We ran r²SCAN on Zr2Au3Al4 (Cmce) and found that its DOS at the Fermi level is 0.29 per eV per atom.
We ran r²SCAN on hexagonal scandium palladium germanide ScPdGe (P-6m2, hexagonal) and found that its DOS at the Fermi level is 0.44 per eV per atom.